Simulation summary

## In6NP2As3 (space group #156)
vdW-DF-cx results
calculated gap between filled and empty levels: 0.000 eV

## Ge2Si (space group #156), indium at the germanium position (InGe) (site 6 of 8), 12.5% In
HSE06 results
calculated gap between filled and empty levels: 0.000 eV

## ordered AlP0.5As0.5 (space group #160), neutral phosphorus interstitial (P_{i}), under +1.2% of biaxial strain in the (0001) plane ({111} on the underlying cubic axes), 28-atom cell
r2SCANh results
calculated gap between filled and empty levels: 0.817 eV
net spin moment of the cell: 0.999 μB
largest spin moment on one atom: 0.175 μB

## Te2GeO6 (space group P21/c), P substituting for O (site 2 of 3), 1 in 24
r2SCAN results
calculated gap between filled and empty levels: 1.397 eV

## hafnium carbide (space group #186)
MS2 results
calculated gap between filled and empty levels: 0.000 eV

## ordered Ga0.5Al0.5N (space group #8), neutral gallium antisite on the aluminum site (GaAl) (site 1 of 3), 24-atom cell
HSE06@PBE results
calculated gap between filled and empty levels: 4.180 eV

## Sn3S2Se4 (space group P3m1), Cl substituting for S (site 2 of 2), 25% Cl
r2SCAN+D3(BJ) results
calculated gap between filled and empty levels: 0.000 eV

## In2AlAs2Sb (space group #156), silicon at the antimony position (SiSb), under -1.6% of biaxial strain in the (0001) plane (on the ordered crystal's own axes), 1 in 4
HSE06 results
calculated gap between filled and empty levels: 0.000 eV

## In4GaAlAs6 (space group #1), neutral indium vacancy (VIn) (site 3 of 4), 24-atom cell
LDA results
calculated gap between filled and empty levels: 0.000 eV

## Li6SbBi (space group #166), zinc at the lithium position (ZnLi) (next to 1 Bi, 10 Li and 3 Sb), under -0.5% of biaxial strain in the (0001) plane ({111} on the underlying cubic axes), 1 in 24
vdW-DF results
calculated gap between filled and empty levels: 0.000 eV

## ordered Cd0.25Zn0.75O (space group #160), nitrogen at the oxygen position (NO) (site 4 of 4), 25% N
LDA (VWN) results
calculated gap between filled and empty levels: 0.000 eV

## InGa4AlP6 (space group #146), lead at the gallium position (PbGa) (site 1 of 2), 1 in 8
PBE0 results
calculated gap between filled and empty levels: 0.672 eV
largest spin moment on one atom: 0.130 μB

## ordered InSb0.75As0.25 (space group #215)
r2SCAN+rVV10 results
calculated gap between filled and empty levels: 0.000 eV

## ordered W0.75Mo0.25O3 (space group #99)
PW91 results
calculated gap between filled and empty levels: 0.057 eV

## Na6PBi (space group P-6m2), neutral Na vacancy (11-fold site), 24-atom cell
HSEsol results
remark: doubtful: a missing or small moment may come from starting with too little spin, or none
calculated gap between filled and empty levels: 0.000 eV
net spin moment of the cell: 0.000 μB
largest spin moment on one atom: 0.000 μB

## InGa2As3 (space group #156), tin at the arsenic position (SnAs) (site 5 of 6), 1 in 18
PBE results
remark: doubtful: the moment doesn't fit the electron count, so bands are partly filled on this k-mesh
calculated gap between filled and empty levels: 0.000 eV

## ordered Ge0.1Si0.9 (space group #44), neutral silicon vacancy (VSi) (site 3 of 5), 30-atom cell
PBE results
calculated gap between filled and empty levels: 0.000 eV

## alpha-strontium disilicide, gallium at the silicon position (GaSi), 1 in 16
PBEsol results
calculated gap between filled and empty levels: 0.000 eV

## ordered W0.25Mo0.75S2 (space group #187), arsenic at the sulfur position (AsS) (site 4 of 4), 1 in 24
PBE results
calculated gap between filled and empty levels: 0.000 eV

## rutile NiF2 (space group P42/mnm), neutral F interstitial, 24-atom cell
LDA+U results
calculated gap between filled and empty levels: 0.381 eV

## lithium nitrate (space group #167), neutral nitrogen vacancy (VN), 40-atom cell
HSE06@PBE results
calculated gap between filled and empty levels: 3.243 eV
net spin moment of the cell: 1 μB
largest spin moment on one atom: 0.268 μB

## ordered GaP0.4As0.6 (space group #160), nitrogen at the phosphorus position (NP) (site 2 of 2), 1 in 8
PBE results
calculated gap between filled and empty levels: 0.000 eV

## ordered Sn0.25Ge0.625Si0.125 (space group #82)
revPBE results
calculated gap between filled and empty levels: 0.016 eV

## Ga2Al4As2PSb3 (space group #6), neutral aluminum antisite on the arsenic site (AlAs) (site 2 of 2), 48-atom cell
PBE results
calculated gap between filled and empty levels: 0.000 eV

## Li4PbSe2I2 (space group #123), neutral lead antisite on the iodine site (PbI) (4-fold site), 36-atom cell
PBE results
calculated gap between filled and empty levels: 0.000 eV

## zincblende gallium antimonide, neutral gallium vacancy (VGa), 32-atom cell
PBE results
remark: doubtful: the moment doesn't fit the electron count, so bands are partly filled on this k-mesh
calculated gap between filled and empty levels: 0.000 eV

## ordered Sn0.125Ge0.875 (space group #121), manganese at the tin position (MnSn), 1 in 4
PBE results
remark: doubtful: the moment doesn't fit the electron count, so bands are partly filled on this k-mesh
calculated gap between filled and empty levels: 0.000 eV

## BiSbAs2O10 (space group #2), neutral oxygen vacancy (VO) (site 3 of 5), 28-atom cell
PBEsol results
calculated gap between filled and empty levels: 0.819 eV

## ordered W0.75Mo0.25S2 (space group #25), neutral sulfur antisite on the tungsten site (SW) (site 1 of 3), 24-atom cell
HSE06@PBE results
calculated gap between filled and empty levels: 0.633 eV

## Cu2HgSiSe4 (space group I-4), In substituting for Si, 1 in 4
PBEsol results
calculated gap between filled and empty levels: 0.000 eV

## ordered Ga0.5Al0.5BN2 (space group #156), mercury at the gallium position (HgGa), 1 in 4
PBE results
calculated gap between filled and empty levels: 0.000 eV

## ordered In0.25Ga0.75Te (space group #156)
PBE+D3(BJ) results
calculated gap between filled and empty levels: 0.189 eV